Calculated properties

[ωB97M-V/SMD//B3LYP-D4] the second transition state in the aqueous cleavage of the Ge-Si bond of Ge(SiH3)(OH)2-SiH3 (a cluster model of SiGe) by OH⁻, 2 further explicit waters, etchant at 1 mol/L, associative path; at this point: Ge-Si breaks: Ge-Si Wiberg bond order (bond to the leaving group) = 0.14, intrinsic atomic orbital charge on the central Ge = 1.28 e, intrinsic atomic orbital charge on the leaving Si = -0.29 e
[RPBE] titanium monosilicide (TiSi) (space group Pnma), Ti vacancy adjacent to interstitial B (remark: not checked against measurements; a lower pair with a displaced host atom isn't counted; only metastable, as the same atoms are lower as a pair): formation energy relative to that of B's most stable site (extreme Ti-rich limit, where a native defect costs no energy) = 5.67 eV, formation energy relative to that of B's most stable site (extreme Si-rich limit, where a native defect costs no energy) = 0.00 eV, formation energy relative to that of B's most stable site (chemical potentials midway between their two extremes) = 2.47 eV
[PBEsol ΔSCF on HSE06 geometries] nitrided GeO2 on Ge(001), O atom (bonded to 2 Ge at 1.74 to 1.77 Å with an angle of 128°; 3.2 Å from the defect's centre; 0.6 Å into the amorphous GeO2 from the interface) at a Ge dangling bond (backed by three Ge) with added F (charge 0; 0.7 Å into the Ge from the interface) in a stack (remark: atoms' shifts narrowly missed their lab check; one small model of the interface): core-level O 1s binding-energy shift (relative to the mean line inside the amorphous GeO2 without the defect) = -0.91 eV, initial-state part of the O 1s shift (relative to the mean line inside the amorphous GeO2 without the defect) = -0.30 eV, final-state (screening) part of the O 1s shift (relative to the mean line inside the amorphous GeO2 without the defect) = -0.61 eV
[r2SCAN] In-Ga-O in the amorphous phase (In:Ga at. ratio 1:5), O atom (bonded to 3 Ga; 2.76 Å from the defect) at an O vacancy holding one H (charge -1; as H on metal; the missing O was bonded to 3 Ga; nearest metals Ga at 1.8 Å, Ga at 1.8 Å, Ga at 2.6 Å, Ga at 3.4 Å and Ga at 3.5 Å) (remark: not checked against measurements; a learned potential made the glass; metals trap two of the electrons, and in HSE06 such forms are almost never as stable as charge +1; includes a lasting rearrangement of the glass; without the cell's charged background, about 0.2 eV higher per unit of positive charge; with the core hole its sign may differ): initial-state O 1s binding-energy shift (relative to its element's mean in the defect-free film) = 0.33 eV, initial-state O 1s binding-energy shift (relative to the same atom without the defect) = -0.39 eV
[LAK with a full core hole on r2SCAN geometries] Ga-Zn-O in the amorphous phase (Ga:Zn at. ratio 2:1), O atom (neighbours Ga at 1.84 Å (which has 4 O), Ga at 1.84 Å (4 O), Zn at 2.05 Å (4 O); 2.13 Å from the defect) at an O vacancy (charge +2; the missing O was bonded to 1 Ga and 2 Zn; nearest metals Ga at 1.9 Å, Zn at 2.9 Å, Ga at 2.9 Å, Zn at 3.0 Å and Zn at 3.1 Å) (remark: such values missed their lab check; a learned potential made the glass): shift of the onset of the O K-edge absorption (relative to the same atom without the defect) = -0.52 eV, shift of the centroid of the O K-edge absorption (relative to the same atom without the defect) = -0.06 eV
[RPBE//rev-vdW-DF2] reaction Rh(cod)(Cp)* → Rh(cod)* + (Cp)* on Rh(211) precovered with 7.9 NH per nm², 1.78 nm² cell, cod: 1,5-cyclooctadiene: energy of the transition state relative to the gas-phase reactant = 4.05 eV
[G0W0@ωB97X-D3(BJ)//ωB97X-D3(BJ)] gaseous RuO2(OH), name: hydroxodioxoruthenium (remark: not checked against measurements): binding energy of occupied level 1 (counted from the highest, with levels of like energy grouped) = 10.2 eV, binding energy of occupied level 2 (counted from the highest, with levels of like energy grouped) = 10.3 eV, binding energy of occupied level 3 (counted from the highest, with levels of like energy grouped) = 10.4 eV, binding energy of occupied level 4 (counted from the highest, with levels of like energy grouped) = 12.2 eV, binding energy of occupied level 5 (counted from the highest, with levels of like energy grouped) = 12.5 eV, binding energy of occupied level 6 (counted from the highest, with levels of like energy grouped) = 12.8 eV
[HSE06] alpha-Al2O3 (space group R-3c), Mn on Al's site, charge 0, spin 2, about C1 symmetry: net spin on all the Al atoms = 0.03 electrons, net spin on all the Mn atoms = 3.73 electrons, net spin on all the O atoms = 0.24 electrons